Computed values

- La₂Ir(101̄0) surface in P3̄m1, 7.3 Å thick: r2SCAN density of states within about 0.2 eV of the Fermi energy 1.240 states/eV per atom
- ScTiCo2 in P4/mmm: rMS-RPBEl density of states within about 0.2 eV of the Fermi energy 0.389 states/eV per atom, average v_F 5.126 10⁵ m/s, spin polarization around the Fermi energy 57.38 %, maximum spin magnetic moment on a single atom 1.113 Bohr magnetons
- Cu₈In(100) surface in I4/mmm, 7.8 Å thick: BEEF-vdW (remark: doubtful) density of states within about 0.2 eV of the Fermi energy 0.276 states/eV per atom
- Ca₃Zn(100) surface in Pnma, 3.9 Å thick: PBEsol density of states within about 0.2 eV of the Fermi energy 0.915 states/eV per atom
- MgZrAg, (110)-oriented slab, thickness ≈ 12 Å, indices referred to the ordered cell, Au substituted for the outermost Ag: r2SCAN density of states within about 0.2 eV of the Fermi energy 0.617 states/eV per atom
- A15 Fe in Pm-3n, (001) surface, 9.4 Å film: r2SCAN density of states within about 0.2 eV of the Fermi energy 0.750 states/eV per atom, spin polarization around the Fermi energy -59.92 %, maximum spin magnetic moment on a single atom 3.093 Bohr magnetons
- Y5PdIn4 in P4/mmm, (110) surface, 9.9 Å film: HISS density of states within about 0.2 eV of the Fermi energy 0.532 states/eV per atom
- C40 TaGe2 in P6422, (0001) surface, 6.7 Å film: PBEsol density of states within about 0.2 eV of the Fermi energy 0.683 states/eV per atom
- Pd₅AgSn₃(112̄0) surface in P6₃/mcm, 7.9 Å thick: r²SCAN+rVV10 density of states within about 0.2 eV of the Fermi energy 0.443 states/eV per atom
- Pd₂InGa in P4/mmm: r2SCAN density of states within about 0.2 eV of the Fermi energy 0.348 states/eV per atom, average v_F 8.664 10⁵ m/s
- Ba₂RhNi₂ in R3̄m: r2SCAN density of states within about 0.2 eV of the Fermi energy 0.715 states/eV per atom
- MgSc₄Zr in P4/mmm: WC density of states within about 0.2 eV of the Fermi energy 1.529 states/eV per atom
- ZrCoGe(100) surface in P4/nmm, 9.5 Å thick: LDA density of states within about 0.2 eV of the Fermi energy 0.719 states/eV per atom
- Zr2VN2 in C2/m, (110) surface, 16.4 Å film: r2SCAN density of states within about 0.2 eV of the Fermi energy 0.492 states/eV per atom
- WMo₂Ge₆ in Immm: optB88-vdW density of states within about 0.2 eV of the Fermi energy 0.242 states/eV per atom
- La3NTeSe in P21/m, (110) surface, 7.6 Å film: PBEsol density of states within about 0.2 eV of the Fermi energy 0.557 states/eV per atom
- RhNi₃(0001) surface in P6₃/mmc, 6.1 Å thick: v2-sregTM density of states within about 0.2 eV of the Fermi energy 1.336 states/eV per atom, spin polarization around the Fermi energy -64.76 %, maximum spin magnetic moment on a single atom 0.909 Bohr magnetons
- Sr₂MgZn(112̄0) surface in R3m, 7.1 Å thick: r²SCAN+SOC density of states within about 0.2 eV of the Fermi energy 0.893 states/eV per atom
- CrTiCN(110) surface in P4mm, 10.4 Å thick: HSE06 density of states within about 0.2 eV of the Fermi energy 0.153 states/eV per atom, spin polarization around the Fermi energy 19.25 %, maximum spin magnetic moment on a single atom 2.570 Bohr magnetons
- InAl₃N₂As₂ in P3m1: vdW-DF3-opt2 density of states within about 0.2 eV of the Fermi energy 0.081 states/eV per atom
- α-Ta(001) surface, 11.5 Å thick: r²SCAN+SOC density of states within about 0.2 eV of the Fermi energy 0.949 states/eV per atom
- Mg8Ag6Sn, (10-11) film, about 13 Å thick (on the ordered crystal's own axes), with Pd for the outermost Ag: r2SCAN density of states within about 0.2 eV of the Fermi energy 0.382 states/eV per atom
- Ti₃InAl₂ in P4/mmm: r²SCAN+SOC density of states within about 0.2 eV of the Fermi energy 0.754 states/eV per atom
- BaAg₃Sn(100) surface in I4mm, 7.4 Å thick: r2SCAN density of states within about 0.2 eV of the Fermi energy 0.535 states/eV per atom
- ZrTiSiGe(010) surface in Pm, 5.5 Å thick: r2SCAN (remark: doubtful) density of states within about 0.2 eV of the Fermi energy 0.327 states/eV per atom
- MoRu₂, (0001)-oriented slab, t ≈ 13 Å, outermost Ru atoms replaced with Fe: LDA density of states within about 0.2 eV of the Fermi energy 1.419 states/eV per atom, spin polarization around the Fermi energy -39.53 %, maximum spin magnetic moment on a single atom 2.195 Bohr magnetons
- MnFeAl₂(110) surface in Fm3̄m, 8.2 Å thick: PBEsol density of states within about 0.2 eV of the Fermi energy 0.681 states/eV per atom, spin polarization around the Fermi energy -38.45 %, maximum spin magnetic moment on a single atom 2.838 Bohr magnetons
- CaNiO3 in R-3c, (11-20) surface, 5.3 Å film: PBEsol density of states within about 0.2 eV of the Fermi energy 0.438 states/eV per atom
- Ba2Ir2BGe2 in C2/m: HSE06 density of states within about 0.2 eV of the Fermi energy 0.267 states/eV per atom
- Ir2B3 in P63/mmc, (10-10) surface, 10.7 Å film: r²SCAN+D3(BJ)-ATM density of states within about 0.2 eV of the Fermi energy 0.235 states/eV per atom
- MoIr₃(0001) surface in P6₃/mmc, 8.7 Å thick: r2SCAN density of states within about 0.2 eV of the Fermi energy 0.721 states/eV per atom
- CeZn₂Al₂(100) surface in I4/mmm, 4.2 Å thick: PBEsol (remark: doubtful: the average over energy may be far from the value at the Fermi level itself, and can even change the other way) density of states within about 0.2 eV of the Fermi energy 2.182 states/eV per atom